[DFT-r2SCAN] Mg substituting for Al at the Σ5 (310)[001] symmetric tilt grain boundary in CsCl-type RuAl, one solute atom per 0.84 nm² (remark: not checked against measurements): segregation energy at the most stable site, relative to a substitutional site in bulk RuAl (negative = favorable segregation) = -1.07 eV